Computed values

Ag4Mg5Al (P4/mmm) | MACE-MPA-0 (machine-learned potential) | lowest optical phonon frequency at Γ (imaginary shown as negative): 47.81 cm^-1
CsHTe (P2_1/m) | GGA-PBEsol (remark: doubtful) | CBM effective mass: 0.66 m0
ZrCr6Ge6 (P6/mmm) | PBEsol+DMFT | computed band gap: 0.00 eV
In2Te (Cmcm), at 2 GPa | GGA-PBEsol | volume per atom: 27.9 Å³ per atom
zinc blende HgO | LDA | computed band gap: 0.00 eV [experiment: HgO (Pnma): band gap = 2.21 eV (300 K)]
MgCdHg2Se4 (P3m1), P3m1 order with 40% unlike pairs | HSE | volume per atom: 28.6 Å³ per atom
Mn3Co5Ni2 (P3m1) | PET-OMat-S (machine-learned potential) | arithmetic mean of the Voigt and Reuss shear moduli: 102.8 GPa | VRH-averaged elastic modulus E: 242.2 GPa | elastic tensor component C11: 279.8 GPa | elastic tensor component C12: 80.00 GPa | elastic tensor component C13: 26.29 GPa | elastic tensor component C33: 305.8 GPa
Co5Pd3 (Pmm2) | GGA-PBEsol | net magnetization: 1.24 μB per atom
Cr3HfCN3 (P4/mmm) | GGA-PBEsol | net magnetization: 0.92 μB per atom
CaCdCu4O6 (Pmm2), -0.5% biaxial strain in the (001) plane | GGA-PBEsol | volume per atom: 11.9 Å³ per atom
Ca2MnSbO6 (C2/m), +3.6% shear strain between [001] and [010] | r2SCANh (remark: not the ground state) | highest spin moment of any atom: 3.452 μB
10H-ZnS (P63mc), +2.25% shear strain between [11-20] and [1-100] | PBE0 (remark: doubtful: the k-mesh, or the interpolation on it, may be too coarse) | computed lowest direct bandgap: 4.049 eV [experiment: unstrained ZnS (β, zincblende, F-43m): band gap = 3.84 eV]